Simulation summary

formula & system & functional & remark & E_onset (O K-edge, σ = 0.25 Mb) [eV] & center of gravity of the O K-edge absorption from 528 to 548 eV [eV] & O K-edge XAS peak position (1st of 3 peaks) [eV] & O K-edge absorption peak energy (2nd of 3 peaks) [eV] & O K-edge absorption peak energy (3rd of 3 peaks) [eV] \\
\hline
low-density amorphous InGaZnO4 (5.53 g/cm³) & O atom (neighbours Ga at 1.79 Å (which has 4 O), Ga at 1.85 Å (5 O), Zn at 1.98 Å (4 O)), defect-free, melt-quenched sample 8, broadened by 1 eV, energy scale aligned to the experimental peak of ZnO & r2SCAN with a full core hole & such values missed their lab check; a learned potential made the glass & 532.74 & 538.85 & 534.7 & 536.3 & 544.2 \\